rutile HfO2, (001) slab, 14.6 Å thick film / r2SCAN / E_vac − E_CBM 1.6 eV; vs experiment: HfO2 (phase not stated): electron affinity 2.5 eV
MgPbSSe [R3m, No. 160] / LDA / incompressibility 66 GPa
Janus PtSSe, two-dimensional structure, 2 monolayers / LDA (remark: doubtful) / E_vac − E_CBM 4.6 eV
ordered Na0.25Li1.75O [P-43m, No. 215] / PBEsol / largest normal-mode wavenumber at the simulation cell's Brillouin-zone center 664.5 1/cm / enthalpy of mixing ΔH_mix from the Fm-3m end members Na2O and Li2O 63.51 meV/atom
CsLi2Cl3 [Cmcm, No. 63], (110) slab, 7.3 Å thick film / MS2 / E_vac − E_CBM 1.1 eV
GeBi2Se2Te2 [R3m, No. 160] / rev-vdW-DF2 (remark: doubtful) / CBM effective mass 0.14 mₑ
CoNi2 [P-3m1], (0001) surface, 6.0 Å film / r2SCAN / work function 4.7 eV
Hf3W3C5N [P31m] / PET-OMAD-S (machine-learned potential) / incompressibility 272 GPa